DFT results

L12 Pt3Zn (Pm-3m), (111) surface, terminated by Pt3Zn over Pt3Zn | r2SCAN | workfunction 5.19 eV
InP, Sn migration by the interstitial mechanism, zinc-blende, charge +2 | RPA+ on r²SCAN's orbitals | 3D migration barrier 0.87 eV
SrMgP3O2N5 (P21/c), (10-1) surface, terminated by P over 2 N, O, SrMgN, P2O, 2 N, 2 N, P2O, SrMgN, O, 2 N, P, P, 2 N, O, SrMgN and P2O, from the bulk band edges | r2SCAN | ionisation energy 5.76 eV
Fe-Ni compound Fe5Ni3 (Cmmm), (110) surface, terminated by a half layer of FeNi over Fe | r2SCAN | surface energy per unit area 2.54 J/m²
Ca2SnS4 (Pnma), (100) surface, ending in Ca over 2 S | r²SCAN+rVV10 | out-of-plane displacement of outer calcium atoms (positive away from the slab centre) -1.30 Å
3R-molybdenum ditelluride, iodine substitutional on tellurium, site 3a: 0 0 0.42 | r²SCAN+rVV10 with HSE06 band edges (remark: further charges may be stable) | no. of unpaired electrons for defect charge +1 0.00 | no. of unpaired electrons for defect charge 0 1
quartz (silica) (P3221), oxygen vacancy | DD-RSH-CAM (remark: further charges may be stable) | ε(0/2+) − Ev 4.55 eV | Ec − ε(0/2+) 6.39 eV
L10 CuAu (P4/mmm), (100) surface, terminated by a half layer of Cu over Au | r2SCAN | scalar surface stress ½ Tr f (positive if tensile) 3.0 N/m
InAsF6 (R-3), self-trapped electron | r2SCAN | self-trapping energy 1.89 eV | Ec − Et 3.83 eV | lattice deformation energy 1.94 eV | hopping activation energy Ea 0.72 eV
bismuth titanium oxide (BiTi8O7) (Cmmm), (130) surface, terminated by Bi over O | r2SCAN | workfunction 3.96 eV
copper scandium hafnium sulfide (CuScHfS4) (Imma), copper vacancy | r²SCAN with HSE06 band edges | ε(−/0) − Ev 0.01 eV | Ec − ε(−/0) 0.89 eV
strontium aluminum oxide (Sr2Al2O5) (Ima2), chlorine substitutional on oxygen, crystallographic site 8c, frac. coords. [0.14, 0.05, 0.49] | r²SCAN with HSE06 band edges | FWHM at 300 K of the luminescence from hole capture by a centre of charge 0 0.78 eV
BaW2TeO9 (P21), (001) surface, terminated by Ba over O, from the bulk band edges | HSE06 | E_vac − E_CBM 1.89 eV
powellite (calcium molybdate), (001) surface, terminated by 2 O over CaMo | r2SCAN | surface energy per unit area 0.56 J/m²
titanium zinc oxide (Ti3ZnO) (Cmcm), neutral zinc vacancy, zinc-rich environment | r2SCAN | defect formation enthalpy ΔHf 2.32 eV
barium gold phosphide (BaAuP) (P63/mmc), (0001) surface, terminated by a half layer of AuP over Ba | r²SCAN+rVV10 | workfunction 4.67 eV